First-principles data

Ca2Al3Sn (space group R-3m)
functional: DFT (r2SCAN)
quadrupole coupling size (Al): 6.75 MHz
highest NQR line (Al): 1.86 MHz
field gradient Vzz (Sn): 13.0 ×10²¹ V/m²
field gradient's asymmetry (Sn): 0.00

Sr2Ag4GaSn3 (space group P-4m2)
functional: DFT (r2SCAN)
volume: 25 Å³ per atom

CaLaS2 (space group P4/mmm)
functional: DFT (r2SCAN)
elastic constant (C11): 128 GPa
elastic constant (C12): 68.9 GPa
elastic constant (C13): 24.3 GPa
elastic constant (C33): 167 GPa
elastic constant (C44): 30.6 GPa
elastic constant (C66): 75.7 GPa

Mn2ScZrS6 (space group R3)
functional: hybrid DFT (HSE06)
calculated gap of one spin: 2.48 eV